First-principles data

At the r²SCAN level, TaNbV<sub>2</sub>Ni<sub>2</sub> (space group Amm2, No. 38) shows a mean Bader charge on tantalum atoms of 0.59 e, a mean Bader charge on niobium atoms of 0.67 e, a mean Bader charge on vanadium atoms of 0.31 e and a mean Bader charge on nickel atoms of -0.94 e. At the r²SCAN level, NaAg3F4 (space group Pmmn) shows a Na–F nearest-neighbor distance of 2.18 Å and an Ag–F nearest-neighbor distance of 2.33 Å.